| crystal | system | theory | remark | CTL (0/-1) relative to the m-HfO2 VBM [eV] |
|---|---|---|---|---|
| near-interface V_O–H defect in the m-HfO2(001)/a-SiO2 stack | interface 1, 2.5 Å deep in the monoclinic HfO2 | hybrid DFT (HSE06) | one site in one model; a metastable level; includes a wider rearrangement of the stack; this method missed its lab check | 4.41 |